First-principles data

We ran HSE06 on a (001) film of MoNiB2 (about 13 Å thick (on the ordered crystal's own axes), with Co for the outermost Ni) and found that its density of states N(E) averaged over approximately E_F ± 0.2 eV is 0.240 states/eV per atom, its spin polarisation near the Fermi level is -0.47 % and its maximum site-projected spin moment is 1.430 μ_B.